Calculated properties

Crystal & System & Functional & Remark & Initial-state O 1s core-level binding energy shift relative to the O average in the defect-free film [eV] & Defect-induced initial-state shift in the O 1s binding energy of the same atom [eV] \\
\hline
a-InGaZnO$_4$ at a low density of 5.53 g/cm³ & O atom (bonded to 1 Ga and 2 Zn; 3.20 Å from the defect) at an O vacancy holding one H (charge -1; as H on metal; the missing O was bonded to 1 Ga and 2 Zn; nearest metals Zn at 1.8 Å, Zn at 2.5 Å, Ga at 2.7 Å, Zn at 3.4 Å and Ga at 3.8 Å) & r²SCAN & not checked against measurements; a learned potential made the glass; metals trap two of the electrons, and in HSE06 such forms are almost never as stable as charge +1; without the cell's charged background, about 0.2 eV higher per unit of positive charge; with the core hole its sign may differ & -0.38 & 0.08 \\
amorphous indium-zinc oxide (1:1 In:Zn) & O atom (bonded to 2 In and 1 Zn; 2.69 Å from the defect) at interstitial H (charge -1; as H on metal; nearest metals Zn at 1.7 Å, Zn at 1.8 Å, In at 2.2 Å, Zn at 3.3 Å and Zn at 3.3 Å) & r²SCAN & not checked against measurements; a learned potential made the glass; usually not the lowest form at this charge; includes a lasting rearrangement of the glass; without the cell's charged background, about 0.2 eV higher per unit of positive charge; with the core hole its sign may differ & -0.08 & 0.15 \\
amorphous indium-gallium oxide (2:1 In:Ga) & O atom (bonded to 4 In; 3.80 Å from the defect) at interstitial H (charge -1; as a hydroxyl; nearest metals Ga at 2.4 Å, In at 2.6 Å, In at 2.6 Å, Ga at 2.8 Å and In at 2.9 Å) & r²SCAN & not checked against measurements; a learned potential made the glass; metals trap two of the electrons, and in HSE06 such forms are almost never as stable as charge +1; without the cell's charged background, about 0.2 eV higher per unit of positive charge; with the core hole its sign may differ & -0.04 & 0.03 \\
amorphous indium-gallium oxide (3:1 In:Ga) & O atom (bonded to 4 In; 3.91 Å from the defect) at interstitial H (charge +1; as a hydroxyl; nearest metals In at 2.4 Å, Ga at 2.6 Å, In at 2.7 Å, In at 2.9 Å and Ga at 3.2 Å) & r²SCAN & not checked against measurements; a learned potential made the glass; without the cell's charged background, about 0.2 eV higher per unit of positive charge; with the core hole its sign may differ & 0.64 & 0.29 \\
amorphous oxide with a metal composition of In:Ga:Zn = 5:1:6 & O atom (bonded to 1 In and 3 Zn; to 2 In and 2 Zn without the defect; 3.96 Å from the defect) at an O vacancy holding two H (charge 0; as two H on metals; the missing O was bonded to 2 In and 1 Ga; nearest metals Ga at 1.8 Å, In at 2.1 Å, Zn at 3.0 Å, In at 3.2 Å and Zn at 3.4 Å) & r²SCAN & not checked against measurements; a learned potential made the glass; includes a lasting rearrangement of the glass; with the core hole its sign may differ & 0.14 & -0.33 \\
amorphous oxide with a metal composition of In:Ga:Zn = 1:1:2 & O atom (bonded to 1 Ga and 2 Zn; to 1 In, 1 Ga and 2 Zn without the defect; 3.31 Å from the defect) at an O vacancy (charge 0; the missing O was bonded to 1 In, 1 Ga and 2 Zn; nearest metals Zn at 1.6 Å, Zn at 1.7 Å, In at 2.1 Å, Ga at 2.9 Å and Ga at 3.7 Å) & r²SCAN & not checked against measurements; a learned potential made the glass; includes a lasting rearrangement of the glass; with the core hole its sign may differ & 0.03 & -0.07 \\
amorphous oxide with a metal composition of In:Ga:Zn = 1:3:6 & O atom (bonded to 1 Ga and 3 Zn; 2.38 Å from the defect) at an O vacancy (charge +2; the missing O was bonded to 1 Ga and 3 Zn; nearest metals Zn at 2.1 Å, Zn at 2.4 Å, Ga at 2.5 Å, Ga at 2.9 Å and Zn at 3.2 Å) & r²SCAN & not checked against measurements; a learned potential made the glass; the structure isn't a minimum in HSE06; includes a lasting rearrangement of the glass; without the cell's charged background, about 0.2 eV higher per unit of positive charge; with the core hole its sign may differ & 0.24 & 0.07 \\
amorphous indium-zinc oxide (1:3 In:Zn) & O atom (bonded to 3 In and 1 Zn; 3.63 Å from the defect) at an O vacancy holding one H (charge +1; as H on metal; the missing O was bonded to 1 In and 3 Zn; nearest metals Zn at 2.0 Å, Zn at 2.0 Å, In at 2.4 Å, Zn at 2.4 Å and Zn at 3.2 Å) & r²SCAN & not checked against measurements; a learned potential made the glass; without the cell's charged background, about 0.2 eV higher per unit of positive charge; with the core hole its sign may differ & 0.34 & 0.03 \\
amorphous oxide with a metal composition of In:Ga:Zn = 2:1:1 & O atom (bonded to 1 In, 1 Ga and 2 Zn; 3.88 Å from the defect) at an O vacancy (charge 0; the missing O was bonded to 4 In; nearest metals In at 1.9 Å, In at 2.2 Å, In at 2.6 Å, In at 2.7 Å and Zn at 3.2 Å) & r²SCAN & not checked against measurements; a learned potential made the glass; with the core hole its sign may differ & 0.37 & 0.07 \\
amorphous indium-zinc oxide (1:2 In:Zn) & O atom (bonded to 3 In and 1 Zn; 2.97 Å from the defect) at interstitial H (charge +1; as a hydroxyl; nearest metals Zn at 2.5 Å, In at 2.5 Å, In at 2.7 Å, In at 2.7 Å and In at 2.8 Å) & r²SCAN & not checked against measurements; a learned potential made the glass; without the cell's charged background, about 0.2 eV higher per unit of positive charge; with the core hole its sign may differ & 0.11 & 0.13 \\
amorphous oxide with a metal composition of In:Ga:Zn = 2:3:1 & O atom (bonded to 1 In and 2 Ga; 3.20 Å from the defect) at an O vacancy holding one H (charge +1; as H on metal; the missing O was bonded to 2 In and 1 Ga; nearest metals Ga at 1.7 Å, In at 2.1 Å, In at 3.3 Å, In at 3.5 Å and Ga at 3.6 Å) & r²SCAN & not checked against measurements; a learned potential made the glass; without the cell's charged background, about 0.2 eV higher per unit of positive charge; with the core hole its sign may differ & 0.04 & 0.30 \\
amorphous Ga2O3 & O atom (bonded to 3 Ga; 2.50 Å from the defect) at interstitial H (charge +1; as a hydroxyl; nearest metals Ga at 2.2 Å, Ga at 2.3 Å, Ga at 2.6 Å, Ga at 2.9 Å and Ga at 2.9 Å) & r²SCAN & not checked against measurements; a learned potential made the glass; includes a lasting rearrangement of the glass; without the cell's charged background, about 0.2 eV higher per unit of positive charge; with the core hole its sign may differ & -0.35 & -0.36 \\
In$_2$O$_3$ in the amorphous phase & O atom (bonded to 4 In; 3.68 Å from the defect) at an O vacancy holding one H (charge +1; as H on metal; the missing O was bonded to 3 In; nearest metals In at 2.2 Å, In at 2.2 Å, In at 2.3 Å, In at 3.8 Å and In at 3.8 Å) & r²SCAN & not checked against measurements; a learned potential made the glass; without the cell's charged background, about 0.2 eV higher per unit of positive charge; with the core hole its sign may differ & -0.02 & 0.12 \\
amorphous gallium-zinc oxide (5:1 Ga:Zn) & O atom (bonded to 3 Ga; 2.86 Å from the defect) at interstitial H (charge -1; as a hydroxyl; nearest metals Ga at 2.3 Å, Zn at 2.8 Å, Ga at 3.0 Å, Ga at 3.1 Å and Ga at 3.1 Å) & r²SCAN & not checked against measurements; a learned potential made the glass; metals trap two of the electrons, and in HSE06 such forms are almost never as stable as charge +1; without the cell's charged background, about 0.2 eV higher per unit of positive charge; with the core hole its sign may differ & -0.43 & -0.21 \\
amorphous indium-zinc oxide (2:1 In:Zn) & O atom (bonded to 4 In; 3.42 Å from the defect) at an O vacancy (charge +2; the missing O was bonded to 3 In; nearest metals In at 2.2 Å, In at 2.2 Å, In at 2.8 Å, In at 3.3 Å and In at 3.6 Å) & r²SCAN & not checked against measurements; a learned potential made the glass; includes a lasting rearrangement of the glass; without the cell's charged background, about 0.2 eV higher per unit of positive charge; with the core hole its sign may differ & 0.16 & 0.10 \\
amorphous In-Ga-Zn oxide (In:Ga:Zn = 2:1:2) & O atom (bonded to 1 In and 3 Ga; 2.80 Å from the defect) at an O vacancy holding one H (charge -1; as H on metal; the missing O was bonded to 1 In, 1 Ga and 1 Zn; nearest metals Ga at 1.9 Å, Zn at 1.9 Å, In at 2.2 Å, In at 3.5 Å and Ga at 3.5 Å) & r²SCAN & not checked against measurements; a learned potential made the glass; it may ionize in a larger cell; metals trap two of the electrons, and in HSE06 such forms are almost never as stable as charge +1; without the cell's charged background, about 0.2 eV higher per unit of positive charge; with the core hole its sign may differ & 0.34 & -0.06 \\